Calculated properties

Compound & Space group & Case & Theory & Remark & Result \\
\hline
PuZn2 & Fd-3m & - & TM & doubtful: it includes the strain energy of another functional's geometry & formation energy -0.30 eV per atom \\
tetragonal TiCu2Al & P4mm & hafnium atom occupying a titanium lattice site (Hf_{Ti}) (site 2 of 3), site fraction 1/12 & PBEsol & - & substitution energy 0.11 eV \\
orthorhombic Sr4Zn3Ge & Pmm2 & neutral zinc interstitial (Zn_{i}), supercell of 32 atoms & r2SCAN+D3(BJ)-ATM & - & density of states within about 0.4 eV of the Fermi level 0.650 states/eV per atom \\
Cu3AsS4 & I-42m & In substituting for Cu (site 1 of 2), 1 in 12 & r2SCAN+D4 & - & substitution energy 0.35 eV \\
MnFe2Co & - & (11-20) film, about 7 Å thick, with Pd for the outermost Mn & PBEsol & doubtful & net magnetic moment 1.04 μB per atom \\
Ba3NiRu2Ir3As6 & F222 & - & PBEsol & - & formation energy -0.67 eV per atom \\
SnSSe & - & arsenic atom occupying a sulfur lattice site (As_{S}) in a sheet, site fraction 1/12 & HSE06 & - & lattice constant a 3.747 Å; lattice constant b 6.485 Å; height between the outermost atoms 3.350 Å; mean distance from the doped site to its 3 nearest neighbours 2.789 Å; change in area per atom 0.303 % \\
rhombohedral CuSiAsS & R3m & - & PET-OMAD-S (machine-learned potential) & - & shear modulus (Hill average) 37.72 GPa; Young's modulus (Hill average) 98.16 GPa; elastic constant C11 142.5 GPa; elastic constant C12 61.30 GPa; elastic constant C13 42.49 GPa; elastic constant C33 163.0 GPa \\
sillimanite (Al2SiO5) & - & tin atom occupying a silicon lattice site (Sn_{Si}), site fraction 1/4 & HSE06 & - & lattice constant a 7.758 Å; lattice constant b 5.868 Å; lattice constant c 7.557 Å; mean distance from the doped site to its 4 nearest neighbours 1.901 Å; change in volume per atom 3.480 % \\
K2NiF4-type Ca2SiO4 & - & - & PBEsol & - & calculated widest gap near the Fermi level 4.263 eV; calculated gap between filled and empty levels 4.263 eV \\
orthorhombic MgCdS2 & Pna21 & (010) surface plane, 4.1 Å thick & TPSS & - & electron affinity 3.29 eV \\
Pd8Sn3 & C2/m & - & r2SCAN & - & mean distance from Pd to its 12 nearest neighbours 2.846 Å \\
tetragonal Y2ZrSb3 & I4/mmm & - & LDA & - & calculated band gap 0.00 eV \\
LiSn3BiTe5 & - & (11-20) film, about 9 Å thick (on the ordered crystal's own axes) & HSE06 & - & calculated band gap 0.90 eV \\
cubic YRhPdZn & F-43m & (110) surface plane, 4.5 Å thick & optB86b-vdW & - & work function 3.56 eV \\
monoclinic Co5Ni2 & C2/m & (001) surface plane, 5.4 Å thick & r2SCAN & - & density of states within about 0.2 eV of the Fermi level 0.789 states/eV per atom; spin polarisation near the Fermi level -63.78 %; largest spin moment on one atom 2.164 μB \\
Mg6SnO8 & Fm-3m & - & PBEsol & - & shear modulus (Hill average) 94.89 GPa; Young's modulus (Hill average) 230.1 GPa; elastic constant C11 229.2 GPa; elastic constant C12 85.62 GPa \\
CoNiCu2 & R3m & (11-20) surface, 7.4 Å film & r2SCAN & - & surface energy 2.16 J/m² \\
tetragonal AgIn2PSe2 & I-4m2 & bismuth atom occupying a selenium lattice site (Bi_{Se}), site fraction 1/10 & MS1 & - & net spin moment of the cell 0.927 μB; largest spin moment on one atom 0.225 μB \\
Mg4SnGeO8 & F-43m & - & AM05 & doubtful: it includes the strain energy of another functional's geometry & formation energy -2.24 eV per atom \\
tetragonal WPtAu & P4/nmm & (100) surface plane, 6.9 Å thick & r2SCAN & - & density of states within about 0.2 eV of the Fermi level 0.648 states/eV per atom \\
tetragonal Ba2MoO4 & I4/mmm & - & OFR2 & - & density of states within about 0.2 eV of the Fermi level 0.413 states/eV per atom \\
rhombohedral Lu4SnGe3O14 & R-3m & - & HSE06 & - & calculated band gap 4.96 eV \\
trigonal SrNiTeO6 & P312 & - & PBEsol & - & elastic Debye temperature 441.2 K \\